Simulation summary

V atom occupying the Pt lattice site in an unsupported 1T-PtSe$_2$ monolayer by r2SCAN+rVV10 → charge state with the lowest formation energy at midgap E$_F$ 0.00 e
surface-hydroxylated m-HfO$_2$($\bar{1}$11) (2.3 OH_t and 2.3 OH_br per nm²), surface O atom (bonded to H and Hf, and to C of the adsorbate; 0.3 Å above the adsorbate-free surface's top heavy atom) beside intact adsorbed acetone, coverage 0.76 per nm² by r2SCAN+rVV10 (remark: a bond of the surface opens) → O-H bond distance 0.97 Å, O-Hf bond distance 2.28 Å, O–C(ads) bond length 1.53 Å
(101) face of alpha-cristobalite SiO$_2$ carrying 4.9 hydroxyls per square nanometre as single silanols, Mg atom (in C5H5Mg; bonded to 5 C, and to 2 O of the surface) of the adsorbed product of the step O-H* + MgCp2 → O-Mg(C5H5)* + CpH, coverage 0.61 per nm² by r2SCAN+rVV10 (remark: the product may have lower forms) → shortest Mg-C bond distance 2.32 Å, longest Mg–C bond length 2.34 Å, shortest adsorbate–surface Mg–O distance 1.90 Å, d$_{max}$(Mg–O_surf) 2.09 Å, vertical offset Δz from the highest non-H atom of the pre-adsorption surface 0.9 Å
N vacancy near the interface, SiO$_2$ on Si$_3$N$_4$, 1.1 Å into the amorphous Si3N4 from interface 2, at a site bonded to 3 Si by HSE06 hybrid DFT (remark: one site in one model; the defect moves or rebonds away from this site) → net magnetic moment (spin only) in charge state -1 0.00 μB, closest Si–Si distance across the vacancy at charge -1 2.75 Å